[r2SCAN with spin–orbit coupling] Zr5MnRu4 in P4/mmm: spin magnetisation = 0.15 T
[r2SCAN with spin–orbit coupling] FeRuIrAl in F-43m: spin magnetisation = 0.90 T
[r2SCAN with spin–orbit coupling] Zr2MnFe in Fm-3m: spin magnetisation = 0.64 T
[r2SCAN with spin–orbit coupling] Eu2H3Cl in P-3m1: spin magnetisation = 1.73 T
[r2SCAN with spin–orbit coupling] V2FeRu in P4/mmm: spin magnetisation = 0.26 T
[r2SCAN with spin–orbit coupling] pyrochlore Mn2Sc2O7: spin magnetisation = 0.63 T
[r2SCAN with spin–orbit coupling] Fe3SnGe in R-3m: spin magnetisation = 1.09 T
[r2SCAN with spin–orbit coupling] TiMnAs in Pnma: spin magnetisation = 0.55 T
[r2SCAN with spin–orbit coupling] CrFe4Ga in Imma: spin magnetisation = 1.18 T
[r2SCAN with spin–orbit coupling] CaLa2NbO6 in R-3: spin magnetisation = 0.08 T
[r2SCAN with spin–orbit coupling] MnNiCuGa in F-43m: spin magnetisation = 0.97 T
[r2SCAN with spin–orbit coupling] NiMnTe in F-43m: spin magnetisation = 1.08 T
[r2SCAN with spin–orbit coupling] MoFe4Ir in F-43m: spin magnetisation = 1.39 T
[r2SCAN with spin–orbit coupling] W6Co6C in Fd-3m: spin magnetisation = 0.70 T
[r2SCAN with spin–orbit coupling] CuCr2Se4 in Fd-3m: spin magnetisation = 0.44 T; vs observed: saturation moment per atom 0.706 μB (normal spinel)
[r2SCAN with spin–orbit coupling] MnNiPdAl in F-43m: spin magnetisation = 0.98 T